Compound, System, Method, Remark, Result
bimolecular gas-phase exchange WH₃Cl₂ + AlH₃ → WH₄Cl + AlH₂Cl, -, ωB97M-V//ωB97X-D3(BJ), -, Eckart tunneling factor at the highest transition state (100 °C) 1; Eckart tunneling factor at the highest transition state (200 °C) 1; Eckart tunneling factor at the highest transition state (300 °C) 1; Eckart tunneling factor at the highest transition state (400 °C) 1
clean rutile TiO₂ (110) surface, "ordered monolayer of the phosphonic acid C11H26NO3P (R-PO(OH)2 → RPO3H* + H*, R = 11-aminoundecyl, H* on a surface anion), 3.49 molecules per square nanometre, with 2 in the computational cell", rev-vdW-DF2, "not checked against measurements; sensitive to the slab's thickness; protons moved, so the layer isn't quite the equation's product", "reaction energy per molecule (from the uncoated surface and the gas, negative if favourable) -3.30 eV; reaction energy per area (from the uncoated surface and the gas, negative if favourable) -11.5 eV/nm²"
adsorbed zinc cluster of 6 atoms on single-layer WS₂, "putative global minimum, unreacted with the surface", rev-vdW-DF2, "the same calculation in r2SCAN+rVV10 missed its lab check; a larger cell may hold a lower, longer shape", binding energy per atom against isolated adatoms (positive if bound) 0.20 eV; energy to detach one atom as an isolated adatom 0.45 eV; energy per atom relative to the bulk metal 0.75 eV; binding energy per atom against free atoms (positive if bound) 0.35 eV; energy to split into adsorbed clusters of 4 and 2 atoms 0.54 eV; energy to split into adsorbed clusters of 3 and 3 atoms 0.51 eV
In-Ga-O in the amorphous phase (In:Ga at. ratio 1:5), "O atom (bonded to 1 In and 2 Ga; 2.41 Å from the defect) at interstitial H (charge -1; as H on metal; nearest metals Ga at 1.5 Å, Ga at 2.2 Å, Ga at 2.6 Å, Ga at 3.2 Å and Ga at 3.3 Å)", r2SCAN, "such values missed their lab check; a learned potential made the glass; usually not the lowest form at this charge; the sign means little, as η is near 1", quadrupole coupling C_Q of ¹⁷O 5.76 MHz; field-gradient asymmetry η 0.91
gaseous Ru(CO)2(PMe3), name: dicarbonyl(trimethylphosphine)ruthenium, G0W0@ωB97X-D3(BJ)//ωB97X-D3(BJ), not checked against measurements, "binding energy of occupied level 19 (counted from the highest, with levels of like energy grouped) 18.0 eV; binding energy of occupied level 20 (counted from the highest, with levels of like energy grouped) 18.4 eV; binding energy of occupied level 21 (counted from the highest, with levels of like energy grouped) 23.0 eV; binding energy of occupied level 22 (counted from the highest, with levels of like energy grouped) 24.8 eV; binding energy of occupied level 23 (counted from the highest, with levels of like energy grouped) 32.9 eV; binding energy of occupied level 24 (counted from the highest, with levels of like energy grouped) 33.6 eV"
non-crystalline In–Ga–Zn oxide with [In]:[Ga]:[Zn] = 10:1:1, "O atom (bonded to 3 In and 1 Zn; 3.23 Å from the defect) at an O vacancy with one H 3.3 Å away (charge -1; as H on metal; the missing O was bonded to 2 Ga and 1 Zn; the metals nearest to the vacant site are Ga at 1.6 Å, In at 2.0 Å, Ga at 2.2 Å, Zn at 3.3 Å and In at 3.7 Å)", r2SCAN, "such values missed their lab check; a learned potential made the glass; it may ionize in a larger cell; metals trap two of the electrons, and in HSE06 such forms are almost never as stable as charge +1; includes a lasting rearrangement of the glass", quadrupole coupling C_Q of ¹⁷O -2.80 MHz; field-gradient asymmetry η 0.86
the aqueous cleavage of the Ge-Si bond of GeH(SiH3)2-SiH3 (a cluster model of SiGe) by NH2O⁻, "3 further explicit waters, etchant at 1 mol/L, direct path with no adduct", r²SCAN-D4/SMD//B3LYP-D4, this method missed its lab check; the change with temperature is unreliable; ωB97M-V's barriers for Ge and SiGe are far above those from measured etch rates, "log10 of the Eyring rate per bond in s⁻¹ (80 °C, 1 mol/L of etchant) -7.8"
"SiO₂ (amorphous, dried, strained and exposed Si, free OH: 1.4/nm²)", "C atom (bonded to 3 H and N; one of 6 alike) of intact adsorbed SiH(NMe2)3, adsorbate coverage of 0.69 per nm²", HSE06 ΔSCF on r²SCAN+rVV10 geometries, "not checked against measurements; one small patch, and a learned potential made the glass; the surface is metastable, as it has a lower form; at best metastable, as a reacted form is lower", core-level C 1s binding-energy shift (relative to C bonded to 3 H and N in gaseous SiH(NMe2)3) 0.94 eV
interstitial Ga near the interface of amorphous HfO2 on amorphous In3GaZn2O8, "0.0 Å into the amorphous In3GaZn2O8 from interface 2, bonded to 4 O at charge +3, bonded to 1 Ga + 3 O at charge +1", TASK, one site in one model; one charge is only metastable; includes a wider rearrangement of the stack; not converged with the cell's size; the same calculation in HSE06 missed its lab check, transition level above valence band of amorphous In3GaZn2O8 (+3/+2) 3.47 eV
Ga-Zn-O in the amorphous phase (Ga:Zn at. ratio 1:5), "Zn atom (bonded to 4 O; 3.43 Å from the defect) at an O vacancy holding one H (charge -1; as H on metal; the missing O was bonded to 1 Ga and 3 Zn; nearest metals Zn at 1.6 Å, Zn at 2.2 Å, Zn at 2.2 Å, Ga at 2.3 Å and Zn at 3.3 Å)", r2SCAN, "not checked against measurements; a learned potential made the glass; it may ionize in a larger cell; metals trap two of the electrons, and in HSE06 such forms are almost never as stable as charge +1; without the cell's charged background, about 0.2 eV higher per unit of positive charge; with the core hole its sign may differ", initial-state Zn 1s binding-energy shift (relative to its element's mean in the defect-free film) -0.52 eV; initial-state Zn 1s binding-energy shift (relative to the same atom without the defect) -0.70 eV
"Tl-doped InGaZnO₄ (R3m, 11.1% of Zn sites substituted, 1.4×10²¹ cm⁻³)", "crystalline, Ga and Zn in distinct layers, ordered neutral dopants, lattice constants fixed at pristine r2SCAN values, SOC neglected", LAK on r²SCAN geometries, not checked against measurements; one dopant per cell can't show mixed charge states, number of free electrons per dopant 1
Ga-Zn-O in the amorphous phase (Ga:Zn at. ratio 1:2), "O atom (bonded to 3 Zn at 1.86 to 1.87 Å), undefected host, quenched structure no. 3", r2SCAN, such values missed their lab check; a learned potential made the glass, quadrupole coupling C_Q of ¹⁷O 3.95 MHz; field-gradient asymmetry η 0.32